Q: What does r2SCAN give for a Ga atom (neighbours O at 1.83, 1.83, 1.84 and 1.86 Å; nearest metal In at 2.98 Å; 3.48 Å from the defect) at interstitial H (charge 0; as H on metal; nearest metals Zn at 1.6 Å, Ga at 3.5 Å, Ga at 4.1 Å, Ga at 4.2 Å and In at 4.4 Å) in amorphous InGaZnO4 of low density (4.75 g/cm³) (remark: a learned potential made the glass; this method's Ga and In couplings were 30 to 70% too small in two measured radicals; the isotropic part lacks core polarization; this form is never the stable one in HSE06)?
A: The Fermi contact term of the ⁶⁹Ga nucleus is -35.9 MHz, the ⁶⁹Ga hyperfine tensor eigenvalue closest to zero is -33.5 MHz, the ⁶⁹Ga HFC tensor principal value of intermediate magnitude is -36.3 MHz and the principal ⁶⁹Ga hyperfine coupling constant of largest magnitude is -37.7 MHz.

Task: estimate the r2SCAN result for a Ga atom (neighbours O at 1.85, 1.88, 1.89, 1.92 and 2.22 Å; nearest metal Ga at 2.80 Å; 4.99 Å from the defect) at an O vacancy (charge +1; the missing O was bonded to 3 Ga; nearest metals Ga at 1.6 Å, Ga at 2.8 Å, Ga at 2.9 Å, Ga at 3.2 Å and Ga at 3.3 Å) in amorphous Ga₂O₃ (remark: not checked against measurements; a learned potential made the glass; this method's Ga and In couplings were 30 to 70% too small in two measured radicals; the isotropic part lacks core polarization; this form is never the stable one in HSE06).
Answer: Fermi contact term of the ⁶⁹Ga nucleus 79.1 MHz, ⁶⁹Ga hyperfine tensor eigenvalue closest to zero 76.8 MHz, ⁶⁹Ga HFC tensor principal value of intermediate magnitude 77.1 MHz and principal ⁶⁹Ga hyperfine coupling constant of largest magnitude 83.4 MHz